Simulation summary

crystal	space group	method	net magnetic moment μ [Bohr magnetons per atom]
bismuth orthoborate	#40	r²SCAN+rVV10	0.00